{"compound": "bare Cu(111)", "system": "surface Cu atom (bonded to 9 Cu, and to O of the adsorbate; 0.1 Å above the adsorbate-free surface's top heavy atom) beside intact adsorbed 2,2,6,6-tetramethyl-3,5-heptanedione (enol), coverage 0.67 per nm²", "method": "r2SCAN ΔSCF on r2SCAN+rVV10 geometries", "remark": "its lab check passed, but had no case like this", "binding energy of the Cu 2p3/2 photoemission line (zero at the Fermi level, calibrated using one measured line) [eV]": 932.47, "ΔEB(Cu 2p3/2) relative to the substrate line [eV]": -0.33, "ΔBE_initial(Cu 2p3/2) vs. substrate peak [eV]": -0.44, "final-state contribution to the Cu 2p3/2 core-level shift relative to the substrate peak [eV]": 0.11}